Simulation summary

Within PET-OMAD-S (machine-learned potential), Cd2CaCs2S4 [No. 12] is found to have an atomic volume of 27.9 Å^3/atom.

a (1 0 0)-oriented PtCoW2 surface [No. 139] (film thickness 7.5 Å) was studied in hybrid DFT (HSE06) (remark: doubtful: it includes the strain energy of another functional's geometry), where its E_surf equals 3.33 J/m^2.

The (100) surface of La4CoTe2 [I4/mmm] (4.8 Å film) was studied in hybrid DFT (HSE06), where its D(E) averaged from about 0.2 eV below to about 0.2 eV above EF equals 0.875 states/eV per atom.

Within MACE-MPA-0 (machine-learned potential), Cu2RuY8 [No. 12] is found to have a min. optical phonon freq. at Γ (imag. as negative) of 41.97 1/cm.

a (0 1 0)-oriented TaVO4 surface [No. 14] (film thickness 4.7 Å) was studied in GAM, where its largest local magnetic moment (spin contribution) equals 1.926 μB.

Ge substituting for Si in SrCu3Si2 [P63/mmc] (1 in 12) was studied in WC, where its D(E) averaged from about 0.4 eV below to about 0.4 eV above EF equals 0.371 states/eV per atom.

Within DFT (r2SCAN), Ti substituting for Nb in TaNbWCo9 [C2] (1 in 4) is found to have a D(E) averaged from about 0.4 eV below to about 0.4 eV above EF of 0.770 states/eV per atom.

Within PET-MAD-S 1.6 (machine-learned potential), Ga substituting for Au (next to 6 Au, 6 La and 2 Sr) in SrLa5Au6 [C2/m] (1 in 18) is found to have a substitution energy E_sub of 0.48 eV.

Within B1WC, Lu incorporated on the Ag sublattice in chalcopyrite InAgS2 (with 25% lutetium) (remark: doubtful) is found to have a total magnetization of the cell of 0.001 μB.

A (001) film of Ba4PbAt4 (about 11 Å thick (on the ordered crystal's own axes)) was studied in WC, where its ionization potential equals 3.34 eV.

Within hybrid DFT (HSE06), a sheet of NbMo3S4Se4 is found to have a work function of 5.82 eV.

Within DFT (r2SCAN), B incorporated on the C sublattice in GaAuCr4C2 [No. 187] (1 out of 8) (remark: doubtful: the cells may be in different spin or electronic states, so their differences needn't come from the stated change) is found to have a D(E) averaged from about 0.4 eV below to about 0.4 eV above EF of 0.684 states/eV per atom.